First-principles data

Within transition-state theory with Eckart tunneling on ωB97M-V//ωB97X-D3(BJ), the gas-phase ligand exchange RuH(O)F3 + SiH4 → RuH2(O)F2 + SiH3F (remark: not checked against measurements; a species has a lower, rearranged form) is found to have a log10 of the reaction probability per collision (100 °C, high-pressure limit) of -11.8, a log10 of the reaction probability per collision (200 °C, high-pressure limit) of -10.2, a log10 of the reaction probability per collision (300 °C, high-pressure limit) of -9.1 and a log10 of the reaction probability per collision (400 °C, high-pressure limit) of -8.4.
Within transition-state theory with Eckart tunneling on ωB97M-V//ωB97X-D3(BJ), the gas-phase conversion of TiBr<sub>4</sub> to Ti(CH<sub>3</sub>CH<sub>2</sub>O)Br<sub>3</sub> via protonolysis by CH<sub>3</sub>CH<sub>2</sub>OH with release of HBr (remark: this method missed its lab check on rates) is found to have a log10 of the reaction probability per collision (100 °C, high-pressure limit) of -7.1, a log10 of the reaction probability per collision (200 °C, high-pressure limit) of -6.7, a log10 of the reaction probability per collision (300 °C, high-pressure limit) of -6.4 and a log10 of the reaction probability per collision (400 °C, high-pressure limit) of -6.1.